r2SCAN meta-GGA gives La4OsRhFe2Si8 in Cm (+0.5% biaxial strain in the (001) plane) an a of 8.507 Å, a lattice parameter b of 8.227 Å, a c of 8.816 Å, a ρ of 6.573 g/cm^3, a nearest-neighbor distance averaged over all atoms of 2.560 Å and a smallest first-neighbour distance of rhodium of 2.332 Å.